DFT results

Q: What does r2SCAN+SOC give for BiSr4Rb3KAs3 (I4mm, no. 107)?
A: The volume is 41 Å³/atom.